Simulation summary

CsCuSiS4 (#140), element: Cu
functional: harmonic phonons in HSE06 (as a correction to r2SCAN's)
root-mean-square displacement of Cu along one axis at 0 K by HSE06: 0.0512 Å
root-mean-square displacement of Cu along one axis at 298 K by HSE06: 0.172 Å